SnB<sub>6</sub> [P-3m1] by DFT-r2SCAN => magnetic moment per atom 0.0 μ_B/atom
PtSi2 [Pnnm] by DFT-r2SCAN => magnetic moment per atom 0.0 μ_B/atom
YCuSb [P6<sub>3</sub>/mmc] by DFT-r2SCAN => magnetic moment per atom 0.0 μ_B/atom
OsSi<sub>2</sub>P<sub>4</sub> [P2<sub>1</sub>] by DFT-r2SCAN => magnetic moment per atom 0.0 μ_B/atom
Zr<sub>8</sub>Pb<sub>5</sub>C<sub>6</sub> [R3m] by DFT-r2SCAN => magnetic moment per atom 0.0 μ_B/atom
Ta3SbO9 [P21/m] by DFT-HSE06 => magnetic moment per atom 0.0 μ_B/atom
Sc<sub>2</sub>AlSb<sub>3</sub>O<sub>12</sub> [P2<sub>1</sub>/c] by r2SCAN+rVV10 => magnetic moment per atom 0.0 μ_B/atom
NbMoO<sub>4</sub> [P2/c] by DFT-r2SCAN => magnetic moment per atom 0.0 μ_B/atom